Computed values

- Fe₂Co₅Ni (space group P4/mmm, No. 123), uniaxially strained by -1% along [001]: DFT-PBEsol total magnetic moment per atom 1.66 μB/atom